formula  case  method  remark  core-level Zn 2p3/2 binding-energy shift (relative to the substrate's own line) [eV]  initial-state part of the Zn 2p3/2 shift (relative to the substrate's own line) [eV]  final-state (screening) part of the Zn 2p3/2 shift (relative to the substrate's own line) [eV]
fluorinated wurtzite ZnO(10-10), with 11.9 F per nm²  surface Zn atom (bonded to 3 F and O, and to O of the adsorbate; 1.2 Å below the adsorbate-free surface's top heavy atom) beside intact adsorbed HCOOH, coverage 0.75 per nm²  r²SCAN ΔSCF on r²SCAN+rVV10 geometries  its lab check passed, but had no case like this; the surface is metastable, as it has a lower form; at best metastable, as a reacted form is lower  0.47  -0.51  0.98